Computed values

Crystal & Symmetry & Functional & Remark & ΔE$_{mix}$ vs. Cm Ag$_2$HgSiOTe$_3$ and Cm Ag$_2$HgSiOSe$_3$ [meV atom⁻¹] \\
\hline
HgAg$_2$SiOTeSe$_2$ & Cm & BEEF-vdW & doubtful: it includes the strain energy of another functional's geometry & 7.005 \\